[r2SCAN on HSE06 geometries] 4H-silicon carbide (space group P63mc, No. 186), Cl-B pair (ClC–BSi), 4H polytype, charge -1, spin 1/2, on the hexagonal site of C and the quasi-cubic site of Si, about C1 symmetry, nucleus: C with 4 Si at 1.83 to 1.90 Å, 1.83 Å from the atom with the most spin (remark: in a test radical the isotropic part was over 25% off the all-electron value): isotropic ¹³C hyperfine coupling a = 25.9 MHz, axial ¹³C hyperfine coupling b (A∥ = a + 2b) = 2.31 MHz
[PBEsol on HSE06 geometries] C (space group Fd-3m), Mg on C's site next to Sn on C's site, charge +1, spin 1/2, about Cs symmetry, nucleus: C with 4 C at 1.52 to 1.55 Å, 2.37 Å from the atom with the most spin, mean of 4 alike: isotropic ¹³C hyperfine coupling a = 5.78 MHz, axial ¹³C hyperfine coupling b (A∥ = a + 2b) = 2.21 MHz, net spin on the atom (in its Voronoi cell) = 0.015 electrons